Calculated properties

Calculations on CaCuAlGe2 (calcium copper aluminum germanide) [I-4m2] with r2SCAN yield an electrons per atom (filled shells, Cu 3d) of 9.7, a band centre from the Fermi level (filled shells, Cu 3d) of -3.71 eV, an electrons per atom (filled shells, Al 3p) of 2.2, a band centre from the Fermi level (filled shells, Al 3p) of -5.21 eV, an electrons per atom (filled shells, Ge 4s) of 1.4 and a band centre from the Fermi level (filled shells, Ge 4s) of -9.54 eV. With r2SCAN, we obtain for Na2MgPb [P63/mmc] an electrons per atom (filled shells, Pb 6s) of 1.7, a band centre from the Fermi level (filled shells, Pb 6s) of -8.52 eV, an electrons per atom (filled shells, Pb 6p) of 4.3 and a band centre from the Fermi level (filled shells, Pb 6p) of -1.58 eV. With r2SCAN, we obtain for ZnB3O4(OH)3 [P21/c] an electrons per atom (filled shells, O 2p) of 5.0 and a band centre from the valence band top (filled shells, O 2p) of -3.43 eV. With r2SCAN, we obtain for intermetallic Ti3NbPd12 [P4/mmm] an electrons per atom (filled shells, Ti 3d) of 2.6, a band centre from the Fermi level (filled shells, Ti 3d) of -3.02 eV, an electrons per atom (filled shells, Nb 4d) of 4.0, a band centre from the Fermi level (filled shells, Nb 4d) of -3.56 eV, an electrons per atom (filled shells, Pd 4d) of 9.3 and a band centre from the Fermi level (filled shells, Pd 4d) of -3.87 eV. Calculations on intermetallic Mg14MnAl [Amm2] with r2SCAN yield an electrons per atom (filled shells, Mn 3d) of 5.6, a band centre from the Fermi level (filled shells, Mn 3d) of -3.47 eV, an electrons per atom (filled shells, Al 3p) of 3.5 and a band centre from the Fermi level (filled shells, Al 3p) of -2.66 eV. With r2SCAN+rVV10, we obtain for C11H14N3O5P [P-1] an electrons per atom (filled shells, C 2p) of 2.8, a band centre from the valence band top (filled shells, C 2p) of -4.61 eV, an electrons per atom (filled shells, H 1s) of 0.6, a band centre from the valence band top (filled shells, H 1s) of -5.17 eV, an electrons per atom (filled shells, P 3p) of 1.3 and a band centre from the valence band top (filled shells, P 3p) of -6.03 eV. Calculations on Li2PbO3 (lithium metaplumbate) [C2/c] with r2SCAN yield an electrons per atom (filled shells, Pb 6s) of 0.9, a band centre from the valence band top (filled shells, Pb 6s) of -6.60 eV, an electrons per atom (filled shells, Pb 6p) of 0.9, a band centre from the valence band top (filled shells, Pb 6p) of -3.07 eV, an electrons per atom (filled shells, O 2p) of 5.1 and a band centre from the valence band top (filled shells, O 2p) of -1.52 eV. With r2SCAN+rVV10, we obtain for C3H14N2O11S2U [P2/c] an electrons per atom (filled shells, N 2p) of 4.0, a band centre from the valence band top (filled shells, N 2p) of -6.82 eV, an electrons per atom (filled shells, H 1s) of 0.6, a band centre from the valence band top (filled shells, H 1s) of -5.71 eV, an electrons per atom (filled shells, U 6d) of 1.7 and a band centre from the valence band top (filled shells, U 6d) of -3.56 eV. With r2SCAN, we obtain for Zr6NbRh2 [C2/m] an electrons per atom (filled shells, Zr 4d) of 3.0, a band centre from the Fermi level (filled shells, Zr 4d) of -1.75 eV, an electrons per atom (filled shells, Nb 4d) of 4.4, a band centre from the Fermi level (filled shells, Nb 4d) of -1.31 eV, an electrons per atom (filled shells, Rh 4d) of 8.3 and a band centre from the Fermi level (filled shells, Rh 4d) of -3.01 eV. Calculations on ordered MgHf0.5Zr0.5 [P4mm] with r2SCAN yield an electrons per atom (filled shells, Hf 5d) of 3.2, a band centre from the Fermi level (filled shells, Hf 5d) of -1.56 eV, an electrons per atom (filled shells, Zr 4d) of 3.3 and a band centre from the Fermi level (filled shells, Zr 4d) of -1.53 eV. Calculations on intermetallic Cu6ZnIn [Pmm2] with r2SCAN yield an electrons per atom (filled shells, In 5p) of 3.0 and a band centre from the Fermi level (filled shells, In 5p) of -3.87 eV. Calculations on Ba3CeInS6 (barium cerium indium sulfide) [R-3c] with r2SCAN+rVV10 yield an electrons per atom (filled shells, Ba 5p) of 6.0, a band centre from the valence band top (filled shells, Ba 5p) of -13.52 eV, an electrons per atom (filled shells, Ce 5d) of 1.8, an electrons per atom (filled shells, Ce 4f) of 1.2, a band centre from the valence band top (filled shells, Ce 4f) of -0.34 eV and an electrons per atom (filled shells, In 5s) of 0.9. Calculations on intermetallic ZrIrAl [Pnma] with r2SCAN yield an electrons per atom (filled shells, Zr 4d) of 2.9, a band centre from the Fermi level (filled shells, Zr 4d) of -2.80 eV, an electrons per atom (filled shells, Ir 5d) of 8.1, a band centre from the Fermi level (filled shells, Ir 5d) of -3.34 eV, an electrons per atom (filled shells, Al 3p) of 2.3 and a band centre from the Fermi level (filled shells, Al 3p) of -3.55 eV. With r2SCAN+rVV10, we obtain for CH8AsN3O4 [P21/c] an electrons per atom (filled shells, As 4p) of 1.2, a band centre from the valence band top (filled shells, As 4p) of -4.91 eV, an electrons per atom (filled shells, O 2p) of 5.0, a band centre from the valence band top (filled shells, O 2p) of -2.71 eV, an electrons per atom (filled shells, N 2p) of 4.2 and a band centre from the valence band top (filled shells, N 2p) of -4.76 eV. With r2SCAN+rVV10, we obtain for Sr12As5N2 [C2/m] an electrons per atom (filled shells, As 4s) of 1.8, a band centre from the Fermi level (filled shells, As 4s) of -10.42 eV, an electrons per atom (filled shells, As 4p) of 4.9, a band centre from the Fermi level (filled shells, As 4p) of -2.35 eV, an electrons per atom (filled shells, N 2p) of 4.8 and a band centre from the Fermi level (filled shells, N 2p) of -2.19 eV. With r2SCAN+rVV10, we obtain for Rb4Ag2BiAs (rubidium silver bismuth arsenide) [Amm2] an electrons per atom (filled shells, Rb 4p) of 6.0, a band centre from the valence band top (filled shells, Rb 4p) of -11.99 eV, an electrons per atom (filled shells, Ag 4d) of 9.9, a band centre from the valence band top (filled shells, Ag 4d) of -3.87 eV, an electrons per atom (filled shells, Bi 6s) of 1.8 and a band centre from the valence band top (filled shells, Bi 6s) of -9.65 eV.